Calculated properties

With PBE, we obtain for a film, in (110) orientation, of indium arsenide (InAs) (thickness ~9 Å, Sb replacing the outermost As atoms) an ionization potential of 4.3 eV.

With PBE, we obtain for Au5Ag in C2/m a density of states within about 0.2 eV of the Fermi level of 0.266 states/eV per atom.

Calculations on CdSnSiGeO7 in P1 with MACE-MPA-0 (machine-learned potential) yield a shear modulus (Hill average) of 53.26 GPa, a Young's modulus (Hill average) of 141.2 GPa, a highest zone-centre vibration of the computed cell of 919.7 cm⁻¹, an energy of mixing from CdSnGe2O7 and CdSnSi2O7 in the C2 structure of 2.337 meV/atom, a Poisson's ratio (Hill average) of 0.325 and a longitudinal speed of sound in a polycrystal of 6.288 km/s.

With PET-OMAD-S (machine-learned potential), we obtain for AuInSe2 in R3m a bulk modulus of 50 GPa.

When the (110) surface of GaAs (F-43m) is measured, the ionisation energy is 5.4 eV (single crystal, (110) face, cleaved surface, photoelectric yield spectra). Calculations on a (110)-oriented surface of zincblende gallium arsenide (film 4.1 angstroms in thickness) with optB88-vdW yield an ionization potential of 5.3 eV.

With PBE, we obtain for Zn on the Pt site (ZnPt) in Cu3Au-type PtNi3 (1/8 substitution) a substitution energy of -0.1 eV.

With PBE, we obtain for a (0001)-oriented surface of ordered W0.8Mo0.2 in R-3m (film 4.6 angstroms in thickness) (remark: doubtful: it includes the strain energy of another functional's geometry) a surface energy of 3.6 J/m².

Calculations on an ultrathin sheet of TiCrBr5Cl with PBEsol yield an electron affinity of 4.9 eV.

Calculations on a (110)-oriented surface of W3Mo4 in C2/m (film 12.9 angstroms in thickness) with MACE-MPA-0 (machine-learned potential) yield a surface energy of 3.2 J/m².

Calculations on the (10-10) surface of NiAs-type CrTe in P63/mmc (14.0 Å film) with PBEsol yield a work function of 4.5 eV.

Calculations on Sr2TiSnO6 in I4/m with PBE yield a volume of 13 Å³ per atom.

With PBEsol, we obtain for Ti2FeCo in P4/mmm a density of 6.989 g/cm³, a mean distance to the nearest neighbour of 2.533 Å, a mean distance from Fe to its 8 nearest neighbours of 2.533 Å and a mean distance from Co to its 8 nearest neighbours of 2.533 Å.

Calculations on a neutral vacant N site (VN) (next to 3 Mo and 3 W) in W2MoN3 in P-6m2 (pure-element reservoirs, 24-atom supercell) with r2SCAN yield a formation energy of 0.2 eV.

Calculations on Zn3SSeTe in P3m1 with PBE yield a mean electron effective mass of 0.10 electron masses.

With r2SCAN+D3(BJ), we obtain for an ultrathin sheet of Sn2AsPCl2 in Pm (1 ML) (remark: doubtful) an ionization potential of 6.0 eV.

With PBE, we obtain for ordered Cs0.75Rb0.25H in Pm-3m a computed band gap of 1.8 eV.